compound & case & functional & remark & formation energy relative to 0.875 perovskite SrTiO$_3$ + 0.125 perovskite YAlO$_3$ [meV per formula unit] \\
\hline
(Y, Al) co-substituted perovskite SrTiO$_3$ (1 Y on Sr sites and 1 Al on Ti sites per 8 formula units) & one special quasirandom structure, stress-free & r2SCAN+rVV10 & not checked against measurements & 104.5 \\